DFT results

We ran r²SCAN on the (11-20) surface of C40 TaSi2 (P6422) and found that its vacuum work function is 4.29 eV. Experiment gives TaSi2 (P6222) a work function of 4.71 eV (298 K).

When ScHfB4(10-14) surface (P6/mmm) is calculated with r²SCAN, the vacuum work function is 3.97 eV.

We ran r2SCAN+U on TaV2O6(PO4) (P4/n) and found that its magnetization M is 0.00 μB/atom.

When NaIrO2 (R-3m) (temperature: 300) is calculated with Boltzmann equation in the hybrid HSE06, the average lattice thermal conductivity at room temperature from the Boltzmann transport equation (HSE06) is 40.60 W/(m·K), the phonon thermal conductivity κph at room temperature in the direction of poorest heat conduction, calculated with HSE06 is 5.85 W/(m·K), the HSE06 anisotropy ratio (max/min) of the lattice thermal conductivity at room temperature is 9.9, the mean phonon Γ/ω (HSE06, 300 K) is 0.9 % and the coherence fraction κC/κL at room temperature (HSE06, BTE) is 0.26 %.

When TlTaO3 (Pm-3m) is calculated with GGA-PBEsol, the formation energy is -2.22 eV per atom.

We ran r²SCAN on MnAl3N4 (P-43m) and found that its largest atomic magnetic moment is 3.24 Bohr magnetons, its magnetisation μ0M is 0.54 T, its absolute spin polarisation at the Fermi level is 100 % and its magnetic energy difference ΔE = E_other − EFM (lowest-energy other order) is 33 meV per magnetic atom.

We ran HSE on HfSi2O3N2 (Cm) and found that its computed bandgap is 5.47 eV.

We ran HSE on AgScS2 (R-3m) and found that its computed direct gap Eg^dir is 2.99 eV, its mass density is 4.60 g cm⁻³ and its energy above the convex hull of competing phases is 39 meV/atom.

We ran isotropic Eliashberg theory in PBEsol on Zr6N5 (P4/mmm) and found that its isotropic Eliashberg Tc is 11.1 K.

When bismuth telluroiodide(110) surface (F-43m) is calculated with r2SCAN+rVV10, the surface energy σ is 0.25 J m⁻².

When SnAs3 (Pnnm) (temperature: 300) is calculated with Boltzmann equation in PET-MAD, on a structure that the potential relaxed and DFT didn't, the average phonon thermal conductivity at room temperature from Boltzmann transport with an ML potential is 9.32 W/(m·K), the phonon thermal conductivity in the direction of highest conductivity at room temperature from Boltzmann transport calculations with an ML potential is 21.65 W/(m·K), the smallest principal value of the MLIP-based BTE lattice thermal conductivity tensor at room temperature is 2.02 W/(m·K), the anisotropy factor κ_lat(max)/κ_lat(min) at room temperature from the BTE with MLIP force constants is 10.71, the MLIP-BTE average κ_lat at room temperature with no isotope scattering is 9.55 W/(m·K) and the mean ratio of phonon linewidth to phonon frequency at room temperature from the Boltzmann equation with MLIP force constants is 0.59 %.

We ran r2SCAN+rVV10 on KTlGa2Te3 (C2/m) and found that its volume is 33.9 A^3/atom.